We ran r2SCAN meta-GGA on WV4 (I4/m) and found that its density of states N(E) averaged over approximately E_F ± 0.4 eV is 1.337 states/eV per atom.

We ran DFT-LDA on GaAlAg2O4 (P-3m1) (1 + 1 superlattice) and found that its conduction-band effective mass is 0.40 m_0.

When Co4ZrTiSi4 (Pmmn) (2 + 2 superlattice) is calculated with BEEF-vdW, the density of states N(E) averaged over approximately E_F ± 0.4 eV is 0.630 states/eV per atom.

When Pt2Co8WMo (Pmn21) (2 + 2 superlattice) is calculated with PBEsol+DMFT, the largest local d moment surviving at long times in the paramagnet is 0.558 μ_B, the largest unscreened (instantaneous) d-shell local moment is 1.821 μ_B and the ratio of the quasiparticle effective mass to the band mass is 1.774.

When PdNbTa (P4/mbm) (1 + 1 superlattice) is calculated with WC, the R at 589 nm is 61.70 %, the n(589 nm) is 3.180, the n(193 nm) is 1.401 and the extinction coefficient κ (λ = 193 nm) is 2.098.

When NiVSi (P63/mmc) is calculated with DFT (PBEsol), the density of states N(E) averaged over approximately E_F ± 0.4 eV is 0.982 states/eV per atom.

We ran HSE06 hybrid DFT on Y2RuZnC (P4/mmm) and found that its density of states N(E) averaged over approximately E_F ± 0.4 eV is 0.254 states/eV per atom.

When Ti4CO2N (P4/mmm) (2 + 2 superlattice) is calculated with DFT (PBEsol), the average volume per atom is 9.5 A^3/atom.

We ran CAM-B3LYP on K6OSeS (P3m1) (1 + 1 superlattice) and found that its calculated band gap E_g is 5.67 eV.

When Mg2BeSSe2 (Imm2) is calculated with HSE06 hybrid DFT, the conduction-band effective mass is 0.26 m_0.

We ran DFT-LDA on PdTeSe (P3m1) (3 + 3 superlattice) and found that its calculated band gap E_g is 0.00 eV.

When Al2Se3 (Imm2) is calculated with HSE06 hybrid DFT, the calculated band gap E_g is 2.47 eV. Experiment gives Al2Se3 (defect wurtzite, P63mc) a band gap of 3.1 eV (300 K).

We ran DFT (PBEsol) on Cu3CoCd4 (P4/mmm) and found that its highest Γ-point phonon frequency of the simulation cell is 200.4 cm-1.

When Zr3Cd (I4/mmm) is calculated with DFT (PBEsol), the E_form is -0.12 eV/atom.

We ran r2SCAN meta-GGA on AgPtRh (P2/m) (1 + 1 superlattice) and found that its E_form is 0.07 eV/atom.

When SnIn (P-6m2) (3 + 3 superlattice) is calculated with HSE06 hybrid DFT, the calculated band gap E_g is 0.00 eV. Experiment gives SnIn (phase not stated) a band gap of 0 eV (a metal, no gap).